A Zn atom (with a share of the trapped electrons; neighbours O at 1.93, 2.05 and 2.25 Å; nearest metal Zn at 2.44 Å; 1.53 Å from the defect) at an O vacancy (charge 0; the missing O was bonded to 1 In and 3 Zn; nearest metals Zn at 1.5 Å, Zn at 2.0 Å, Zn at 2.4 Å, In at 2.5 Å and Zn at 3.1 Å) in amorphous In-Zn mixed oxide with a molar In-to-Zn ratio of 1:5 was studied in r2SCAN ΔSCF (remark: not checked against measurements; a learned potential made the glass), where its core-level Zn 2p binding-energy shift (relative to its element's mean in the defect-free film) equals -0.03 eV.
A Zn atom (with a share of the trapped electrons; neighbours O at 1.95, 2.01 and 2.04 Å; nearest metal In at 2.60 Å; 4.8 Å from the defect) at interstitial H (charge -1; as a hydroxyl; nearest metals Ga at 2.5 Å, Zn at 2.7 Å, Ga at 2.8 Å, Zn at 2.9 Å and In at 2.9 Å) in amorphous In-Ga-Zn-O (In:Ga:Zn = 1:3:6) was studied in r2SCAN ΔSCF (remark: not checked against measurements; a learned potential made the glass; metals trap two of the electrons, and in HSE06 such forms are almost never as stable as charge +1; includes a lasting rearrangement of the glass; without the cell's charged background, about 0.2 eV higher per unit of positive charge), where its core-level Zn 2p binding-energy shift (relative to its element's mean in the defect-free film) equals 0.03 eV.